Simulation summary

Crystal & Case & Theory & Remark & O-Zn distance at the transition state (a bond that the reaction breaks) [Å] & Lower bound on the transition state's imaginary frequency [cm-1] \\
\hline
amorphous InGaZnO$_4$ surface with 6.9 OH nm⁻² & etch step *In + *OH + HF(g) + H2O(g) → *In-F + H2O(g) + H2O(g) (HF turning OH into H2O, with H2O as the proton's relay, with its F going to In), A = 1.16 nm² per surface cell & r²SCAN+rVV10 & one patch of a glass that a learned potential made; the saddle covers only a later part of the step; the surface is metastable, as it has a lower form & 3.55 & 64 \\